Relaxed structures from a DFT study of Ge on Si's site at the C core of the Lomer edge dislocation in SiC (F-43m)

They can include metastable forms and reference structures, such as a clean host or a free molecule. Learned potentials proposed many of the starting structures, and made any amorphous part.

The defect in the dipole's cell (C280GeSi279), relaxed in r2SCAN:
560
Lattice="15.3561 -15.482 -1.5404 15.3562 15.482 1.5401 0 0 12.3218" pbc="T T T"
Si 15.313 -13.824 0
C 13.914 -12.656 0
C 16.969 -12.729 0
Si 15.747 -9.398 0
Si 18.827 -9.443 0
Si 12.737 -9.32 0
Si 9.729 -9.208 0
C 20.432 -8.353 0
C 14.276 -8.264 0
C 17.313 -8.304 0
C 8.188 -8.195 0
C 11.27 -8.207 0
Si 6.649 -5.162 0
Si 9.726 -5.161 0
Si 12.734 -5.07 0
Si 15.731 -4.987 0
Si 18.821 -4.947 0
Si 21.966 -4.879 0
Si 25.121 -4.88 0
C 8.187 -4.176 0
C 5.178 -4.06 0
C 11.196 -4.057 0
C 14.164 -3.905 0
C 17.215 -3.859 0
C 20.34 -3.79 0
C 26.748 -3.792 0
C 23.544 -3.693 0
Si 7.037 -1.039 0.001
Si 9.336 -1.037 0
Si 4.178 -0.681 0.001
Si 12.198 -0.676 0
Si 1.125 -0.586 0.001
Si 15.25 -0.582 0
Si 18.355 -0.515 0
Si 28.731 -0.518 0.001
Si 21.551 -0.364 0
Si 25.536 -0.366 0
C 15.066 -14.911 1.539
Si 14.072 -11.568 1.538
Si 17.123 -11.635 1.538
C 18.759 -10.562 1.54
C 15.664 -10.493 1.532
C 12.677 -10.375 1.54
Si 8.188 -7.183 1.54
Si 11.272 -7.186 1.54
Si 14.286 -7.195 1.54
Si 17.325 -7.192 1.54
Si 20.435 -7.203 1.54
Si 23.544 -7.208 1.54
C 6.641 -6.176 1.54
C 9.734 -6.176 1.54
C 12.777 -6.117 1.54
C 15.787 -6.081 1.54
C 18.867 -6.074 1.54
C 21.989 -6.035 1.54
Si 8.187 -3.173 1.54
Si 5.251 -3.019 1.54
Si 11.123 -3.014 1.539
Si 14.04 -2.82 1.54
Si 17.096 -2.757 1.54
Si 20.257 -2.664 1.539
Si 26.831 -2.668 1.54
Si 23.544 -2.537 1.54
C 6.77 -2.049 1.54
C 9.602 -2.046 1.54
C 3.93 -1.762 1.54
C 12.445 -1.757 1.54
C 15.464 -1.669 1.54
C 18.559 -1.611 1.54
C 28.528 -1.614 1.54
C 21.772 -1.479 1.54
C 25.315 -1.482 1.54
Si 6.234 1.434 1.54
Si 10.141 1.436 1.54
Si 3.048 1.594 1.54
Si 13.328 1.598 1.54
Si 16.418 1.662 1.54
Si 19.439 1.758 1.54
Si 27.647 1.755 1.54
Si 22.255 2.085 1.54
Si 24.832 2.085 1.54
C 8.188 2.409 1.54
C 4.779 2.654 1.54
C 11.595 2.656 1.54
C 14.763 2.757 1.54
C 17.815 2.83 1.54
C 20.701 3.048 1.54
C 26.386 3.047 1.54
C 23.544 3.322 1.54
Si 6.622 5.945 1.54
Si 9.753 5.945 1.54
Si 12.903 6.039 1.54
Si 15.984 6.084 1.54
Si 18.994 6.162 1.54
Si 22.002 6.274 1.54
C 8.187 7.111 1.54
C 11.299 7.129 1.54
C 14.417 7.177 1.54
C 17.455 7.217 1.54
C 20.461 7.274 1.54
Si 18.997 10.409 1.54
Si 12.911 10.533 1.54
Si 15.999 10.492 1.54
C 14.516 11.62 1.54
C 17.567 11.574 1.54
Si 15.313 -13.825 3.078
C 13.91 -12.662 3.075
C 16.972 -12.735 3.074
Si 15.746 -9.4 3.066
Si 18.828 -9.442 3.08
Si 12.737 -9.32 3.081
Si 9.729 -9.208 3.081
C 20.432 -8.353 3.081
C 14.276 -8.264 3.081
C 17.313 -8.304 3.081
C 8.187 -8.195 3.081
C 11.27 -8.207 3.081
Si 6.649 -5.162 3.081
Si 9.725 -5.16 3.08
Si 12.731 -5.067 3.078
Si 15.732 -4.987 3.08
Si 18.824 -4.943 3.078
Si 21.968 -4.878 3.08
Si 25.122 -4.88 3.08
C 8.186 -4.175 3.08
C 5.178 -4.06 3.081
C 11.194 -4.055 3.079
C 14.164 -3.905 3.08
C 17.215 -3.859 3.08
C 20.342 -3.787 3.079
C 26.748 -3.792 3.081
C 23.545 -3.692 3.08
Si 7.037 -1.04 3.081
Si 9.336 -1.038 3.08
Si 4.178 -0.681 3.08
Si 12.198 -0.676 3.08
Si 1.125 -0.586 3.08
Si 15.25 -0.582 3.081
Si 18.355 -0.515 3.08
Si 28.731 -0.518 3.08
Si 21.551 -0.364 3.08
Si 25.536 -0.366 3.08
C 5.896 0.376 3.081
C 10.478 0.378 3.08
C 2.8 0.509 3.079
C 13.576 0.515 3.08
C 16.664 0.576 3.081
C 19.761 0.673 3.08
C 27.323 0.669 3.079
C 22.725 1.068 3.08
C 24.362 1.067 3.08
Si 8.188 3.577 3.081
Si 4.907 3.761 3.081
Si 11.468 3.761 3.081
Si 14.608 3.85 3.081
Si 17.658 3.918 3.081
Si 20.609 4.1 3.081
Si 26.478 4.099 3.081
Si 23.544 4.287 3.081
C 6.596 4.783 3.081
C 9.779 4.783 3.081
C 12.971 4.921 3.081
C 16.067 4.992 3.081
C 19.054 5.107 3.081
C 22.013 5.269 3.081
C 25.074 5.269 3.081
Si 11.296 8.278 3.081
Si 14.406 8.288 3.081
Si 17.444 8.285 3.081
Si 20.459 8.295 3.081
C 9.743 9.446 3.081
C 12.864 9.406 3.081
C 15.943 9.399 3.081
C 18.953 9.363 3.081
Si 14.635 12.721 3.081
Si 17.691 12.658 3.081
C 16.267 13.808 3.081
C 15.066 -14.908 4.621
Si 14.066 -11.576 4.611
Si 17.128 -11.645 4.611
C 18.76 -10.56 4.621
C 15.66 -10.531 4.564
C 12.677 -10.375 4.621
Si 8.186 -7.183 4.621
Si 11.269 -7.184 4.62
Si 14.279 -7.185 4.615
Si 17.336 -7.18 4.614
Si 20.44 -7.201 4.62
Si 23.546 -7.207 4.621
C 6.64 -6.176 4.621
C 9.732 -6.174 4.62
C 12.771 -6.11 4.617
C 15.788 -6.081 4.62
C 18.875 -6.066 4.616
C 21.991 -6.034 4.62
Si 8.187 -3.173 4.621
Si 5.25 -3.018 4.621
Si 11.123 -3.014 4.62
Si 14.04 -2.821 4.621
Si 17.096 -2.758 4.621
Si 20.258 -2.665 4.62
Si 26.831 -2.667 4.621
Si 23.545 -2.537 4.621
C 6.77 -2.048 4.621
C 9.602 -2.047 4.62
C 3.929 -1.76 4.621
C 12.445 -1.757 4.621
C 15.464 -1.67 4.621
C 18.56 -1.611 4.621
C 28.528 -1.613 4.621
C 21.772 -1.479 4.621
C 25.316 -1.481 4.621
Si 6.234 1.434 4.621
Si 10.141 1.436 4.621
Si 3.05 1.591 4.617
Si 13.328 1.598 4.621
Si 16.418 1.662 4.621
Si 19.439 1.758 4.621
Si 27.645 1.753 4.618
Si 22.254 2.085 4.621
Si 24.832 2.085 4.621
C 8.188 2.409 4.621
C 4.78 2.654 4.621
C 11.596 2.655 4.621
C 14.763 2.757 4.621
C 17.815 2.829 4.621
C 20.701 3.048 4.621
C 26.386 3.046 4.621
C 23.543 3.322 4.621
Si 6.622 5.945 4.621
Si 9.753 5.945 4.621
Si 12.904 6.039 4.621
Si 15.984 6.084 4.621
Si 18.994 6.162 4.621
Si 22.002 6.274 4.621
C 8.188 7.111 4.621
C 11.299 7.129 4.621
C 14.417 7.177 4.621
C 17.455 7.217 4.621
C 20.461 7.274 4.621
Si 18.996 10.409 4.621
Si 12.911 10.533 4.621
Si 15.999 10.492 4.621
C 14.516 11.62 4.621
C 17.567 11.574 4.621
Si 15.313 -13.822 6.161
C 13.915 -12.655 6.161
C 16.969 -12.725 6.161
Ge 15.756 -9.4 6.161
Si 18.846 -9.438 6.161
Si 12.723 -9.317 6.161
Si 9.723 -9.207 6.161
C 20.445 -8.351 6.161
C 17.375 -8.262 6.161
C 8.184 -8.195 6.161
C 11.26 -8.205 6.161
C 14.226 -8.226 6.161
Si 6.649 -5.162 6.161
Si 9.724 -5.16 6.161
Si 12.732 -5.068 6.161
Si 15.732 -4.988 6.161
Si 18.824 -4.944 6.161
Si 21.968 -4.878 6.161
Si 25.122 -4.88 6.161
C 8.186 -4.175 6.161
C 5.178 -4.059 6.161
C 11.194 -4.056 6.161
C 14.164 -3.905 6.161
C 17.216 -3.859 6.161
C 20.342 -3.788 6.161
C 26.748 -3.791 6.161
C 23.545 -3.692 6.161
Si 7.037 -1.039 6.161
Si 9.336 -1.038 6.161
Si 4.177 -0.679 6.161
Si 12.198 -0.676 6.161
Si 1.125 -0.585 6.161
Si 15.25 -0.582 6.161
Si 18.355 -0.515 6.161
Si 28.732 -0.517 6.161
Si 21.551 -0.364 6.161
Si 25.537 -0.366 6.161
C 5.896 0.377 6.161
C 10.478 0.378 6.161
C 2.799 0.513 6.161
C 13.576 0.515 6.161
C 16.664 0.576 6.161
C 19.761 0.673 6.161
C 27.325 0.671 6.161
C 22.725 1.068 6.161
C 24.362 1.068 6.161
Si 8.188 3.577 6.161
Si 4.908 3.761 6.161
Si 11.468 3.761 6.161
Si 14.608 3.85 6.161
Si 17.658 3.917 6.161
Si 20.609 4.099 6.161
Si 26.477 4.099 6.161
Si 23.543 4.287 6.161
C 6.598 4.783 6.161
C 9.779 4.783 6.161
C 12.971 4.921 6.161
C 16.067 4.992 6.161
C 19.054 5.107 6.161
C 22.013 5.269 6.161
C 25.073 5.269 6.161
Si 11.297 8.278 6.161
Si 14.406 8.288 6.161
Si 17.444 8.285 6.161
Si 20.458 8.295 6.161
C 9.744 9.446 6.161
C 12.865 9.406 6.161
C 15.943 9.399 6.161
C 18.953 9.363 6.161
Si 14.635 12.722 6.161
Si 17.69 12.659 6.161
C 16.267 13.81 6.161
C 15.066 -14.908 7.702
Si 14.066 -11.576 7.711
Si 17.128 -11.645 7.712
C 18.76 -10.56 7.701
C 12.677 -10.375 7.701
Si 8.186 -7.183 7.702
Si 11.269 -7.184 7.702
Si 14.279 -7.185 7.707
Si 17.336 -7.18 7.708
Si 20.439 -7.201 7.702
Si 23.546 -7.207 7.701
C 6.64 -6.176 7.702
C 9.732 -6.174 7.702
C 12.771 -6.11 7.705
C 15.788 -6.081 7.702
C 18.875 -6.066 7.706
C 21.991 -6.034 7.702
Si 8.187 -3.173 7.702
Si 5.25 -3.017 7.702
Si 11.123 -3.014 7.702
Si 14.04 -2.82 7.701
Si 17.096 -2.758 7.701
Si 20.258 -2.665 7.702
Si 26.831 -2.667 7.701
Si 23.545 -2.537 7.701
C 6.77 -2.048 7.702
C 9.602 -2.047 7.701
C 3.929 -1.76 7.701
C 12.445 -1.757 7.701
C 15.464 -1.67 7.701
C 18.56 -1.611 7.701
C 28.528 -1.613 7.701
C 21.772 -1.479 7.701
C 25.316 -1.481 7.701
Si 6.234 1.435 7.701
Si 10.141 1.436 7.701
Si 3.048 1.596 7.701
Si 13.328 1.598 7.701
Si 16.418 1.662 7.701
Si 19.439 1.758 7.701
Si 27.647 1.756 7.701
Si 22.254 2.085 7.701
Si 24.832 2.084 7.701
C 8.188 2.409 7.701
C 4.78 2.655 7.701
C 11.596 2.655 7.701
C 14.763 2.757 7.701
C 17.815 2.829 7.701
C 20.701 3.048 7.701
C 26.386 3.046 7.701
C 23.543 3.322 7.701
Si 6.629 5.946 7.701
Si 9.756 5.945 7.701
Si 12.904 6.039 7.701
Si 15.984 6.084 7.701
Si 18.993 6.162 7.701
Si 22 6.274 7.701
C 8.193 7.111 7.701
C 11.301 7.129 7.701
C 14.418 7.177 7.701
C 17.454 7.217 7.701
C 20.46 7.274 7.701
Si 18.996 10.409 7.701
Si 12.911 10.533 7.701
Si 15.999 10.492 7.701
C 14.516 11.621 7.701
C 17.567 11.574 7.701
C 15.66 -10.531 7.759
Si 15.313 -13.825 9.244
C 13.91 -12.662 9.247
C 16.972 -12.735 9.249
Si 18.828 -9.442 9.242
Si 12.737 -9.32 9.241
Si 9.729 -9.208 9.241
C 20.432 -8.353 9.241
C 14.276 -8.264 9.241
C 17.313 -8.304 9.241
C 8.187 -8.195 9.241
C 11.27 -8.207 9.241
Si 6.649 -5.162 9.242
Si 9.725 -5.16 9.242
Si 12.731 -5.067 9.244
Si 15.732 -4.987 9.242
Si 18.824 -4.943 9.244
Si 21.968 -4.878 9.242
Si 25.122 -4.88 9.241
C 8.186 -4.175 9.242
C 5.178 -4.059 9.242
C 11.194 -4.055 9.243
C 14.164 -3.905 9.242
C 17.215 -3.859 9.242
C 20.342 -3.787 9.243
C 26.748 -3.792 9.241
C 23.545 -3.692 9.242
Si 7.037 -1.039 9.242
Si 9.336 -1.038 9.242
Si 4.177 -0.679 9.241
Si 12.198 -0.676 9.242
Si 1.125 -0.585 9.242
Si 15.25 -0.582 9.241
Si 18.355 -0.515 9.242
Si 28.732 -0.517 9.241
Si 21.551 -0.364 9.242
Si 25.537 -0.366 9.241
C 5.896 0.377 9.242
C 10.478 0.378 9.242
C 2.799 0.513 9.242
C 13.576 0.515 9.242
C 16.664 0.576 9.242
C 19.761 0.673 9.242
C 27.325 0.671 9.242
C 22.725 1.068 9.242
C 24.362 1.068 9.242
Si 8.188 3.577 9.242
Si 4.908 3.761 9.242
Si 11.468 3.761 9.242
Si 14.608 3.85 9.242
Si 17.658 3.917 9.241
Si 20.609 4.099 9.242
Si 26.477 4.099 9.241
Si 23.543 4.287 9.242
C 6.598 4.783 9.242
C 9.779 4.783 9.242
C 12.971 4.921 9.242
C 16.067 4.992 9.242
C 19.054 5.107 9.242
C 22.013 5.269 9.241
C 25.073 5.269 9.241
Si 11.297 8.278 9.242
Si 14.406 8.288 9.242
Si 17.444 8.285 9.242
Si 20.458 8.295 9.242
C 9.744 9.446 9.242
C 12.865 9.406 9.242
C 15.943 9.399 9.242
C 18.953 9.363 9.242
Si 14.635 12.722 9.242
Si 17.69 12.659 9.241
C 16.267 13.81 9.242
Si 15.746 -9.401 9.256
C 15.066 -14.91 10.783
Si 14.072 -11.568 10.784
Si 17.123 -11.635 10.784
C 18.759 -10.562 10.782
C 15.664 -10.493 10.79
C 12.677 -10.375 10.782
Si 8.188 -7.183 10.782
Si 11.272 -7.186 10.782
Si 14.286 -7.195 10.782
Si 17.325 -7.192 10.782
Si 20.435 -7.203 10.782
Si 23.544 -7.208 10.782
C 6.641 -6.177 10.782
C 9.734 -6.176 10.782
C 12.777 -6.117 10.782
C 15.787 -6.081 10.782
C 18.867 -6.074 10.782
C 21.989 -6.035 10.782
Si 8.187 -3.173 10.782
Si 5.25 -3.018 10.782
Si 11.123 -3.014 10.783
Si 14.04 -2.82 10.782
Si 17.096 -2.757 10.782
Si 20.257 -2.664 10.782
Si 26.831 -2.667 10.782
Si 23.544 -2.537 10.782
C 6.77 -2.048 10.782
C 9.602 -2.046 10.782
C 3.929 -1.76 10.782
C 12.445 -1.757 10.782
C 15.464 -1.669 10.782
C 18.559 -1.611 10.782
C 28.528 -1.613 10.782
C 21.772 -1.479 10.782
C 25.316 -1.481 10.782
Si 6.234 1.435 10.782
Si 10.141 1.436 10.782
Si 3.05 1.591 10.785
Si 13.328 1.598 10.782
Si 16.418 1.662 10.782
Si 19.439 1.758 10.782
Si 27.645 1.753 10.784
Si 22.254 2.085 10.782
Si 24.832 2.085 10.782
C 8.188 2.409 10.782
C 4.78 2.654 10.782
C 11.596 2.655 10.782
C 14.763 2.757 10.782
C 17.815 2.83 10.782
C 20.701 3.048 10.782
C 26.386 3.046 10.782
C 23.543 3.322 10.782
Si 6.622 5.945 10.782
Si 9.753 5.945 10.782
Si 12.904 6.039 10.782
Si 15.984 6.084 10.782
Si 18.994 6.162 10.782
Si 22.002 6.274 10.782
C 8.188 7.111 10.782
C 11.299 7.129 10.782
C 14.417 7.177 10.782
C 17.455 7.217 10.782
C 20.461 7.274 10.782
Si 18.996 10.409 10.782
Si 12.911 10.533 10.782
Si 15.999 10.492 10.782
C 14.516 11.621 10.782
C 17.567 11.574 10.782
C 5.896 0.376 12.322
C 10.478 0.378 12.322
C 2.8 0.509 12.324
C 13.576 0.516 12.322
C 16.664 0.576 12.322
C 19.761 0.673 12.322
C 27.323 0.669 12.323
C 22.725 1.069 12.322
C 24.362 1.068 12.322
Si 8.188 3.577 12.322
Si 4.907 3.761 12.322
Si 11.468 3.761 12.322
Si 14.608 3.85 12.322
Si 17.658 3.918 12.322
Si 20.609 4.1 12.322
Si 26.478 4.099 12.322
Si 23.544 4.287 12.322
C 6.596 4.783 12.322
C 9.779 4.783 12.322
C 12.971 4.921 12.322
C 16.067 4.992 12.322
C 19.054 5.107 12.322
C 22.013 5.269 12.322
C 25.074 5.269 12.322
Si 11.296 8.278 12.322
Si 14.406 8.288 12.322
Si 17.444 8.285 12.322
Si 20.459 8.295 12.322
C 9.743 9.446 12.322
C 12.864 9.406 12.322
C 15.943 9.399 12.322
C 18.953 9.363 12.322
Si 14.635 12.722 12.322
Si 17.69 12.659 12.322
C 16.267 13.81 12.322
